Calculated properties

Hf2NiGa3 [R-3m] by HSE06 => calculated band gap 0.00 eV
CrCo5 [Cmmm] by PBEsol (remark: doubtful) => softest optical mode frequency at q = 0 (negative if unstable) 187.1 cm-1
Cs4BeAs2 [R-3m] by LAK (remark: doubtful: it includes the strain energy of another functional's geometry) => E_f -0.51 eV/atom
CrSnO2 [P6_3/mmc], biaxially strained by -0.75% in the (11-20) plane by TASK => calculated band gap 0.00 eV
Hg2Zn3S2Te3 [Imm2], +1% uniaxial strain along [100] by r2SCAN => longest Te–neighbour distance in the first coordination sphere 2.801 Å, average Poisson strain -0.313 %
AuInGa2 [P4/mmm], on the lattice of AuInSn2 by r2SCAN (remark: doubtful) => average Fermi velocity 8.341 10⁵ m/s
Ta2AuAl [P4/mmm] by PBEsol => B_0 190 GPa
Cu2AgVTe4 [P-42m] by HSE06 (remark: doubtful: it includes the strain energy of another functional's geometry) => ΔH_mix relative to Cu3VTe4 (P-43m) and Ag3VTe4 (P-43m) -3.270 meV/atom